Simulation summary

HSE gives the Si_Ge–V_Ge complex in rutile GeO₂ (P4₂/mnm) (charge -2, spin 1, about C1 symmetry, nucleus: O with 1 Si at 1.80 Å and 1 Ge at 1.93 Å, 4.16 Å from the atom with the most spin) an isotropic ¹⁷O HFCC of -29.1 MHz, a ¹⁷O dipolar hyperfine coupling T (A∥ = a_iso + 2T) of -65.3 MHz, an atomic spin population (Voronoi partitioning) of 0.851 electrons, a s-orbital spin population in the atom's PAW sphere of 0.014 electrons and an atomic p spin population ρ_p (PAW sphere) of 0.693 electrons. r2SCAN on HSE06 geometries predicts that Si on La's site next to Zr on La's site in hexagonal La2O3 (P-3m1) (charge +1, spin 1/2, about Cs symmetry, nucleus: O with 1 Si at 1.65 Å, 1 Zr at 2.45 Å and 2 La at 2.62 Å, 2.45 Å from the atom with the most spin) (remark: this charge is never the stable one; in a test radical the isotropic part was over 25% off the all-electron value) has an isotropic ¹⁷O HFCC of -19.0 MHz and a ¹⁷O dipolar hyperfine coupling T (A∥ = a_iso + 2T) of -1.37 MHz. r2SCAN on HSE06 geometries gives Li on Ga's site next to N on O's site in beta-Ga2O3 (C2/m) (charge +2, spin 1/2, on the Ga site with 4 O at a mean 1.84 Å and the O site with 3 Ga at a mean 1.87 Å, about C1 symmetry, nucleus: O with 1 N at 1.33 Å and 2 Ga at 2.17 to 2.22 Å, 1.33 Å from the atom with the most spin) (remark: in a test radical the isotropic part was over 25% off the all-electron value) an isotropic ¹⁷O HFCC of -36.8 MHz and a ¹⁷O dipolar hyperfine coupling T (A∥ = a_iso + 2T) of -31.9 MHz. DD-PBE0 on HSE06 geometries gives the Si_Hf–Si_Hf complex in HfSiO₄ (I4₁/amd) (charge +3, spin 3/2, about C1 symmetry, nucleus: O with 1 Si at 1.71 Å and 1 Hf at 2.33 Å, 3.05 Å from the atom with the most spin) an isotropic ¹⁷O HFCC of -17.9 MHz, a ¹⁷O dipolar hyperfine coupling T (A∥ = a_iso + 2T) of -43.4 MHz, a ¹⁷O nuclear quadrupole coupling e²Qq/h of -14.4 MHz and an atomic spin population (Voronoi partitioning) of 0.895 electrons. PBEsol on HSE06 geometries gives Rh_Al in sapphire (Al₂O₃) (charge +2, spin 1, about C1 symmetry, nucleus: O with 3 Al at 1.89 to 2.06 Å and 1 Rh at 1.90 Å, 1.9 Å from the atom with the most spin) an isotropic ¹⁷O HFCC of -4.17 MHz, a ¹⁷O dipolar hyperfine coupling T (A∥ = a_iso + 2T) of -13.4 MHz, a ¹⁷O nuclear quadrupole coupling e²Qq/h of -4.27 MHz and an atomic spin population (Voronoi partitioning) of 0.164 electrons. DD-PBE0 on HSE06 geometries predicts that Sc_Zr in monoclinic ZrO₂ (P2₁/c) (charge 0, spin 1/2, about C1 symmetry, nucleus: O with 3 Zr at 2.05 to 2.21 Å, 2.7 Å from the atom with the most spin) (remark: a lower, rearranged state exists) has an isotropic ¹⁷O HFCC of -10.5 MHz, a ¹⁷O dipolar hyperfine coupling T (A∥ = a_iso + 2T) of -10.7 MHz, a ¹⁷O nuclear quadrupole coupling e²Qq/h of -1.50 MHz and an atomic spin population (Voronoi partitioning) of 0.062 electrons. PBEsol on HSE06 geometries predicts that the Ti_Mg–V_Mg complex in MgO (Fm3̄m) (charge -1, spin 1/2, about Cs symmetry, nucleus: O with 1 Ti at 1.95 Å and 4 Mg at 2.01 to 2.15 Å, 1.95 Å from the atom with the most spin) has an isotropic ¹⁷O HFCC of 3.01 MHz, a ¹⁷O dipolar hyperfine coupling T (A∥ = a_iso + 2T) of -0.99 MHz, a ¹⁷O nuclear quadrupole coupling e²Qq/h of 1.30 MHz and an atomic spin population (Voronoi partitioning) of -0.001 electrons. DD-PBE0 on HSE06 geometries gives In on Sn's site next to N on O's site in rutile SnO2 (P42/mnm) (charge +3, spin 1/2, about C1 symmetry, nucleus: O with 1 N at 1.36 Å and 2 Sn at 2.24 Å, 1.36 Å from the atom with the most spin) an isotropic ¹⁷O HFCC of -8.12 MHz, a ¹⁷O dipolar hyperfine coupling T (A∥ = a_iso + 2T) of -16.3 MHz, a ¹⁷O nuclear quadrupole coupling e²Qq/h of -12.4 MHz and an atomic spin population (Voronoi partitioning) of 0.088 electrons. DD-PBE0 on HSE06 geometries predicts that Ga on Hf's site next to W on Hf's site in HfZrO4 (Pc) (polar orthorhombic phase, Hf and Zr in alternate (001) planes, charge -2, spin 3/2, about C1 symmetry, nucleus: O with 1 Ga at 1.93 Å, 1 W at 2.10 Å and 1 Zr at 2.13 Å, 2.1 Å from the atom with the most spin) has an isotropic ¹⁷O HFCC of -0.09 MHz, a ¹⁷O dipolar hyperfine coupling T (A∥ = a_iso + 2T) of 2.09 MHz, a ¹⁷O nuclear quadrupole coupling e²Qq/h of 4.01 MHz and an atomic spin population (Voronoi partitioning) of 0.104 electrons. DD-PBE0 on HSE06 geometries gives the N_O–Si_Hf complex in polar orthorhombic HfO₂ (Pca2₁) (charge 0, spin 1/2, on the O site with 3 Hf at a mean 2.10 Å, about C1 symmetry, nucleus: O with 3 Hf at 2.01 to 2.16 Å, 2.88 Å from the atom with the most spin) (remark: this charge is never the stable one; the electron may be partly the host's own) an isotropic ¹⁷O HFCC of -5.82 MHz, a ¹⁷O dipolar hyperfine coupling T (A∥ = a_iso + 2T) of -2.88 MHz, a ¹⁷O nuclear quadrupole coupling e²Qq/h of 1.91 MHz and an atomic spin population (Voronoi partitioning) of 0.015 electrons. r2SCAN on HSE06 geometries gives the P_Si–S_O complex in alpha-quartz SiO₂ (charge 0, spin 1/2, about C1 symmetry, nucleus: O with 1 P at 1.63 Å and 1 Si at 1.64 Å, 1.63 Å from the atom with the most spin) (remark: this charge is never the stable one; in a test radical the isotropic part was over 25% off the all-electron value) an isotropic ¹⁷O HFCC of -98.2 MHz and a ¹⁷O dipolar hyperfine coupling T (A∥ = a_iso + 2T) of -26.7 MHz. PBEsol on HSE06 geometries gives the O_N–Ti_Al complex in w-AlN (charge +1, spin 1/2, about Cs symmetry, nucleus: O with 3 Al at 1.90 to 1.93 Å and 1 Ti at 2.10 Å, part of the defect, 2.1 Å from the atom with the most spin) an isotropic ¹⁷O HFCC of -1.43 MHz, a ¹⁷O dipolar hyperfine coupling T (A∥ = a_iso + 2T) of -3.80 MHz, a ¹⁷O nuclear quadrupole coupling e²Qq/h of 1.06 MHz and an atomic spin population (Voronoi partitioning) of 0.039 electrons.